DFT results

formula	space group	case	method	remark	result	experiment
monoclinic Al2YScN4	P2/m, No. 10	-	PBEsol	-	mean distance from the Y site to its 6 nearest neighbours 2.297 Å	-
LiF	Fm-3m	-	PBE+D3	-	calculated smallest direct gap 9.319 eV	band gap = 13.6 eV (NaCl structure)
trigonal ordered Cd0.5Zn0.5Te	P3m1, No. 156	-0.75% isotropic strain within the (0001) plane	CHGNet 0.3.0 (machine-learned potential)	-	lowest optical phonon at the zone centre (negative if imaginary) 22.19 cm⁻¹	-
Ru2NiAg	R-3m	on the lattice of Ru2NiCu	LDA	-	density of states within about 0.2 eV of the Fermi level 1.173 states/eV per atom; mean Fermi velocity 3.397 10⁵ m/s	-
monoclinic MoW2GeSi5	Cm, No. 8	uniaxially strained by -2% along [010]	PBE	doubtful	density of states within about 0.2 eV of the Fermi level 0.108 states/eV per atom	-
tetragonal VHfO4	I41md, No. 109	-	PBEsol+U	-	calculated band gap 0.81 eV	-
orthorhombic AuPdTi2	Pmm2, No. 25	-	rSCAN	-	density of states within about 0.2 eV of the Fermi level 0.942 states/eV per atom; mean Fermi velocity 3.009 10⁵ m/s	-
orthorhombic AlGa2Sb3	Imm2, No. 44	-	rSCAN	-	mean electron mass 0.05 m_e	-
trigonal GeBi3InSe7	P3m1, No. 156	-	rVV10	-	energy of formation -0.38 eV/atom	-
AgBiI4	Imma	+4.5% shear strain between [100] and [001]	vdW-DF	-	energy relative to the unstrained cell 1.489 meV/atom; shear stress 0.240 GPa	-
rhombohedral ordered Bi2S1.5Te1.5	R3m, No. 160	-	PBE+D3(BJ)	-	volume 29.2 Å³/atom	-
TaNbO5	Pmc21	-2.25% biaxial strain in the (001) plane, other dimensions held	PBEsol	doubtful	hole mass (harmonic mean over directions) 4.396 m_e	-